Simulation summary

| formula | symmetry | theory | formation energy from the elements [eV per atom] |
|---|---|---|---|
| Cu2WSe4 | I-42m | PBE | -0.34 |
| Sn4SrK2 | P21/m | r2SCAN | -0.46 |
| BeTlSiF7 | P3m1 | r2SCAN0 | -3.21 |
| Gd6N3Cl4F5 | P-4m2 | r2SCAN | -2.97 |
| NiAgF3 | R-3c | r2SCAN | -1.83 |
| Cs2NaLaP2 | P-4m2 | r2SCAN | -0.87 |
| TcReO5Cl | P4/nmm | r2SCAN+rVV10 | -1.52 |
| ZnNa2Se2 | Ibam | PBEsol | -0.91 |
| PbFrI3 | Cmcm | r2SCAN+rVV10 | -1.16 |
| Mo2AcCsO8 | P-3m1 | HSE06 | -2.40 |
| FeTiB | Pnma | PBEsol | -0.68 |
| LiTi3As2Te2 | R-3m | r2SCAN+rVV10 | -0.99 |